Computed values

| Crystal | Space group | System | Theory | Strain perpendicular to the (0001) plane [%] |
|---|---|---|---|---|
| FeVO3 | No. 161 | +1.5% biaxial strain in the (0001) plane | DFT (r2SCAN) | -1.492 |
| lithium indium telluride (LiInTe2) | No. 160 | +1% biaxial strain in the (0001) plane | DFT (PBEsol) | -0.809 |
| MnFe2 | No. 164 | +0.75% biaxial strain in the (0001) plane | DFT (PBE) | -0.439 |
| CdZn3S4 | P3m1 | -1% biaxial strain in the (0001) plane | DFT (PBEsol) | 0.692 |